Calculated properties

When orthorhombic intermetallic MoPd5 [Cmmm] is calculated with r²SCAN+SOC, the electronic DOS in a window of about ±0.2 eV centered on the Fermi energy is 0.786 states/eV per atom.
We ran HSE on hexagonal lanthanum gold aluminum silicide (La3AuAl3Si2) [P-62m] and found that its electronic DOS in a window of about ±0.2 eV centered on the Fermi energy is 0.372 states/eV per atom.